First-principles data

Crystal	Symmetry	System	Method	Mean distance to the nearest neighbour [Å]	Distance between the film's outermost nuclei [Å]	Shortest distance between two atoms [Å]
orthorhombic LaGaO3	Pnma	(100) surface, 11.0 Å film	GGA-PBEsol	2.034	10.21	1.887
Fe2CoNi2	I4/mmm	(110) surface, 5.2 Å film	GGA-PBEsol	2.433	3.588	2.411
ordered Zr0.5Ti0.5Si2 (010) surface	Pmmn, No. 59	t_film = 7.2 Å	DFT-LDA	2.465	5.834	2.340
Lu2O3 (0001) surface	P-3m1, No. 164	t_film = 16.9 Å	GGA-PBEsol	2.196	15.41	2.121
CuPt-ordered GaP0.5As0.5 (11-20) surface	-	t_film = 7.8 Å	DFT-LDA	2.337	6.498	2.305
ordered Hf0.5Ti0.5O2 (110) surface	Pmc21, No. 26	t_film = 7.1 Å	GGA-PBEsol	1.863	5.829	1.779
PtPdGe2	Pmc21	(010) surface, 6.2 Å film	GGA-PBEsol	2.447	4.721	2.408
scheelite ZrGeO4 (001) surface	-	t_film = 5.3 Å	r²SCAN	1.832	4.379	1.781